DFT results

At the HSE06 level, the (010) surface of CuSn2As3 [Cc, monoclinic] (12.4 Å film) (remark: doubtful: the gap is so narrow that the bands may be crossed or inverted) shows a calculated smallest direct gap of 0.539 eV.

At the GGA-PBEsol level, the Ge_{Ta} defect in trirutile zinc tantalate (1 in 8) shows a calculated widest gap near the Fermi level of 2.835 eV and a calculated gap between filled and empty levels of 0.000 eV. Experimentally, undoped ZnTa2O6 (Pbcn) has a band gap of 4.36 eV.

At the r2SCAN+SOC level, Sc4Rh3Cu [P4/mmm, tetragonal] shows a density of states within about 0.2 eV of the Fermi level of 0.380 states/eV per atom.

According to HSE06, a neutral Ti-on-Bi antisite in TiPd6Bi [P4/mmm] (32-atom cell, from the pure elements) (remark: doubtful: it includes the strain energy of another functional's geometry) has a formation energy of -1.2 eV.

According to LDA, the (11-20) surface of Sc4GaC2Sb [P-6m2, hexagonal] (6.6 Å film) (remark: doubtful: it includes the strain energy of another functional's geometry) has a surface energy of 1.5 J/m².

According to r²SCAN, the (100) surface of LaCoSb2 [P4/nmm, tetragonal] (10.9 Å film) has a surface energy of 0.9 J/m².

At the GGA-PBEsol level, Mn3Si (trimanganese silicide) [Pmmn, orthorhombic] (remark: doubtful) shows a formation energy of -0.3 eV per atom. In the lab, Mn3Si (Fm-3m) shows a formation enthalpy of -137 kJ/mol (298 K).

At the LDA level, Cd2Hg4S5Te [P3, trigonal] shows a calculated band gap of 0.0 eV.

According to HSE06, a neutral Al-on-Ti antisite in TiAl3 [P63/mmc] (48-atom cell, Ti-rich) (remark: doubtful: it includes the strain energy of another functional's geometry) has a formation energy of 2.1 eV.

According to r²SCAN, the H_{O} defect in bixbyite gadolinium(III) oxide (1 in 24) has a substitution energy of 5.8 eV.

According to GGA-PBEsol, the (10-10) surface of rhombohedral polonium (6.9 Å film) has a work function of 4.6 eV.

According to r²SCAN, In8N4P2SbAs [P1] has a volume of 22 Å³ per atom.

At the HISS level, La3Zn8In3 [C2/m, monoclinic] shows a density of states within about 0.4 eV of the Fermi level of 0.389 states/eV per atom.

At the PBEsol+DMFT level, the Ti_{Mn} defect (6-fold site) in Mn5NiS8 [I-4m2, tetragonal] (1 in 10) shows a largest lasting moment of a d shell in the paramagnet of 3.920 μB and a largest instantaneous moment of a d shell of 4.040 μB.

According to GGA-PBEsol, Ca3PdIn3Sn2 [P-62m, hexagonal] has a formation energy of -0.6 eV per atom.

According to GGA-PBEsol, Co7Pd4Ni5 [Pmm2] has a lattice constant a of 2.569 Å, a lattice constant b of 4.119 Å and a lattice constant c of 17.54 Å.